| Compound | Case | Method | Remark | Segregation energy from the film's middle (negative if favorable) [eV per Ge] |
|---|---|---|---|---|
| polar o-phase (Pca21) ZrO2 (100) film with 6 layers of metal ions and vacuum on both sides | polar axis c, 1×2 cell, bare, doped with 1 Ge for Zr per 51 Å² cell, dopants in the outermost cation layer | LDA on r²SCAN+rVV10 geometries | the same calculation in r2SCAN+rVV10 missed its lab check; includes the doped film's leaving its phase with the dopants in the middle | -0.044 |
| polar o-phase (Pca21) Hf0.5Zr0.5O2 (001) film with 6 layers of metal ions and vacuum on both sides | polar axis c, Hf and Zr in alternate planes, 1×2 cell, with 2 × (OH⁻ added on the positive face and H⁺ added on the negative face), doped with 1 Ge for Hf per 53 Å² cell, dopants in the outermost cation layer at the polarization's positive face | LDA on r²SCAN+rVV10 geometries | the same calculation in r2SCAN+rVV10 missed its lab check | -1.133 |